Computed values

formula	symmetry	system	theory	remark	result
adsorbed B atom on TaSi2(10-12) with Si termination	-	B at its most stable site, 1.0 atoms/nm²	RPBE on rescaled rev-vdW-DF2 geometries	the same calculation in rev-vdW-DF2 missed its lab check on pure metals	boron adsorption energy ΔE_ads referenced to BH3(g) − 3/2 H2(g) (negative values are exothermic) -0.72 eV
platinum-electrode stack, Pt(111)/a-Al2O3/Pt(111), with one oxygen vacancy	-	site in the amorphous Al2O3 film with 3 Al bonds, 7.5 Å from the electrode's outermost plane at interface 1, 9.9×10¹³ cm⁻²	r²SCAN	one site in one model; includes another atom's leaving its site; includes a wider rearrangement of the stack; a lone defect's would differ; not checked against measurements	E^f at EF of the metal electrode, vs. O2 molecules 3.44 eV; energy cost of moving oxygen from this site to an interstitial site deep in the electrode (negative when favourable) 4.32 eV; ΔE_seg of O from this site to the nearer interface (negative = favourable) 2.45 eV
the reaction SiH3OC(CH3)(CHC(CH3)(O))* → acac* + SiH3* on Rh(211)	-	acac: acetylacetonate	harmonic transition-state theory on RPBE//rev-vdW-DF2	a bond is so stretched that an adsorbate may be little more than its pieces; the path may rise further; it probably has a faster way to split; only an estimate, as no saddle converged; further bonds break past the saddle	log₁₀(k_−1/s⁻¹), reverse step, per site with θ = 1 for each reacting adsorbate, T = 300 °C -4.1
Zn(C2H5)* on Mo(110)	-	-	rev-vdW-DF2	this method missed its lab check	formation energy (reference species: Zn(s), CH4(g), H2(g)) 0.81 eV
first transition state in the aqueous cleavage of the Si-H bond of Si(OSiH3)2(SiH3)-H (a cluster model of silicon's native oxide) by OH⁻	-	3 further explicit waters, etchant at 1 mol/L, associative path; at this point: Si-O forms and H transfer	B3LYP-D4/C-PCM	-	Si–H distance to the leaving group 1.473 angstrom; magnitude of the imaginary wavenumber 664 cm^-1; Si-O distance (forming bond) 2.628 angstrom; bond angle between the attacking and departing groups 72 degrees
Rh2CaGe2	I4/mmm	after r2SCAN structural relaxation	PBEsol + Boltzmann transport with a constant mean free path	the same calculation in r2SCAN missed its lab check; the mean Hall coefficient's sign depends on the scattering that is assumed	ordinary RH (B ∥ a, B → 0, 295 K) 2.28 ×10⁻¹⁰ m³/C; low-field ordinary Hall coeff. (295 K, B ∥ c, n-type negative) -6.53 ×10⁻¹⁰ m³/C; ordinary Hall coefficient R0 in the weak-field limit at 295 K, averaged over directions (negative for electron-like carriers) -0.656 ×10⁻¹⁰ m³/C
Yb-doped antipolar orthorhombic Pbca HfO2 with 6.25% Yb on the cation sites and 1.56% charge-compensating O vacancies on the O sites	-	0 GPa, Hf30Yb2O63 quasirandom supercell, single configuration	LDA	not checked against measurements	relative energy with respect to the ferroelectric Pca2_1 phase -14.2 meV per formula unit
glassy HfOF2	-	reaction Hf* + 4 F* + Al(CH3)3(g) → Hf vacancy + HfF3(CH3)(g) + AlF(CH3)2(g) at a top Hf atom (originally bonded to 6 F), surface unit cell of 1.39 nm²	rev-vdW-DF2//r2SCAN+rVV10	r2SCAN+rVV10 missed its lab check on which materials etch; one site of one small amorphous model	overall reaction energy per removed atom 2.36 eV
aqueous reaction of H3PO4 with Si(NH2)2F–NHSiH3 (a molecular model of silicon nitride) to cleave the Si–N linkage	-	6 additional explicit water molecules, 1 M etchant, associative pathway, not the lowest path found	ωB97M-V/SMD//B3LYP-D4	this method missed its lab check; ωB97M-V's Si-N barriers are far below those from measured etch rates	ΔG‡ at 25 °C (maximum rise in G from the reactants or any prior minimum) 30.9 kJ mol⁻¹
gaseous CF3OCHF2	-	name: difluoromethyl trifluoromethyl ether	ωB97M-V without VV10//ωB97X-D3(BJ)	-	permanent dipole moment 1.30 D; static electronic polarizability (αxx + αyy + αzz)/3 5.40 Å^3
isolated P⁰–Ar⁰ atom pair	-	energetically lowest electronic state obtained	scalar-relativistic r2SCAN	-	HOMO eigenvalue at an interatomic distance of 2.8 Å -5.98 eV; HOMO eigenvalue at an interatomic distance of 3 Å -6.26 eV; HOMO eigenvalue at an interatomic distance of 3.25 Å -6.46 eV; HOMO eigenvalue at an interatomic distance of 3.5 Å -6.58 eV
InGaZnO4 in the amorphous phase	-	O atom (neighbours Zn at 1.95 Å (which has 4 O), In at 2.18 Å (5 O), In at 2.21 Å (4 O), In at 2.26 Å (5 O); 3.16 Å from the defect) at an O vacancy (charge +1; the missing O was bonded to 2 In and 1 Zn; nearest metals In at 1.9 Å, In at 2.2 Å, Zn at 2.5 Å, Ga at 3.4 Å and Ga at 3.6 Å)	LAK on r2SCAN geometries	a learned potential made the glass; this form is never the stable one in HSE06	s-like net spin within the atom's PAW radius 0.004 electrons; spin-up minus spin-down p occupancy of the atom's PAW sphere 0.039 electrons